DFT results

HISS run on regular near-interface C-C bond in SiO2/polar-face 4H-SiC (model 4), 1.1 Å into the 4H-SiC from interface 1, the Si face, (0001), of 4H-SiC against SiO2, at a site bonded to 1 C + 3 Si (remark: one site in one model; one charge is only metastable; the same calculation in HSE06 missed its lab check) finished: 0/-1 trap level above the valence band edge of 4H-SiC = 4.67 eV, 0/-2 trap level above the valence band edge of 4H-SiC = 4.44 eV, -1/-2 trap level above the valence band edge of 4H-SiC = 4.20 eV